DFT results

Q: What does DFT-PBE give for tetragonal PrMo2Si2C [P4/mmm, No. 123]?
A: The ρ is 6.82 g/cm3, the E_hull (compound itself excluded from the hull) is -6 meV atom⁻¹ and the total DOS at the Fermi energy is 0.52 per eV per atom.

Task: estimate the r²SCAN+D3 result for tetragonal Ba2HfS4 [I4/mmm, No. 139].
Answer: formation energy from the elements -2.3 eV/atom

Q: What does a learned potential, which relaxed it where DFT didn't give for Pt3AgB [Pm-3m]?
A: The MLIP-relaxed volume is 14.27 A^3/atom, the formation energy (MLIP relaxation, no DFT) is -0.042 eV/atom and the energy above the hull after geometry optimization with a machine-learning force field alone is 136 meV atom⁻¹.

Q: What does r²SCAN+rVV10 give for BiIrS [Pca21] (no spin)?
A: The modulus of rigidity is 85 GPa and the Young's modulus E is 213 GPa.

Task: estimate the r²SCAN+rVV10 result for tetragonal YTiSi [P4/nmm, No. 129].
Answer: mean atomic volume 21 A^3/atom

Task: estimate the DFT-r2SCAN result for hexagonal Sr3Pt2Sn3 [P-62m, No. 189].
Answer: formation energy from the elements -0.8 eV/atom

Task: estimate the DFT-r2SCAN result for orthorhombic Pt3As2P4 [Pbca, No. 61].
Answer: ρ 9.64 g/cm3, E_hull (compound itself excluded from the hull) 25 meV atom⁻¹ and cohesive energy 4.74 eV/atom

Q: What does DFT-PBE give for tetragonal HoCoGa5 [P4/mmm, No. 123] (remark: 4f moments left out)?
A: The magnetization M is 0.0 Bohr magnetons per atom.